DFT results

r2SCAN+rVV10 with HSE06 band edges run on KDyS2 (space group R-3m), Pr on Dy's site, in the growth that favours it most finished: E_form at the VBM (q = 0) = 0.10 eV